{"compound": "orthorhombic AgTmSe2 (001)", "space_group": "P2_12_12_1, No. 19", "system": "film thickness 6.8 Å", "method": "DFT (PBEsol)", "surface formation energy [J/m^2]": 0.50}
{"compound": "In2Al3P3As2", "space_group": "Cm", "system": "(010) surface, 6.1 Å film", "method": "r2SCAN meta-GGA", "surface formation energy [J/m^2]": 0.85}
{"compound": "monoclinic RuP4 (010)", "system": "film thickness 7.0 Å", "method": "DFT (PBEsol)", "surface formation energy [J/m^2]": 2.01}
{"compound": "orthorhombic CoTbO3 (100)", "space_group": "Pnma, No. 62", "system": "film thickness 5.5 Å", "method": "DFT (PBEsol)", "surface formation energy [J/m^2]": 1.28}